{"compound": "amorphous SiO2 with 4.1×10¹⁴ OH/cm²", "system": "reaction O-H* + CoCp2 → O-Co(C5H5)* + CpH (CoCp2 = bis(cyclopentadienyl)cobalt) at a full inhibitor layer of acetic acid (bound by AcOH + OH* → C2H3O2* + H2O; 3.4 per nm²), less one molecule per cell,, cell footprint 1.45 nm², gas pressure set to 10 Pa", "method": "transition-state theory on rev-vdW-DF2//r²SCAN+rVV10", "remark": "not checked against measurements; its electronic state is in doubt; one patch of a glass that a learned potential made; the slab has a lower form; with estimated vibrations", "log10 of the rate coefficient for desorption of the gaseous product in s⁻¹ at 250 °C": 9.7}